Task: estimate the PBEsol on HSE06 geometries result for antisite boron on the nitrogen sublattice neighboring antisite nitrogen on the boron sublattice (B_{N}–N_{B}) in h-boron nitride (at the measured lattice, charge -1, spin 1/2, about C1 symmetry, nucleus: B with 3 N at 1.44 to 1.48 Å, 4.03 Å from the atom with the most spin) (remark: this charge is never the stable one).
Answer: ¹¹B Fermi contact term A_iso 4.18 MHz, b(¹¹B) (A∥ = a + 2b) 4.16 MHz, boron-11 quadrupole coupling constant (QCC) 2.96 MHz and local spin population from Voronoi analysis 0.055 electrons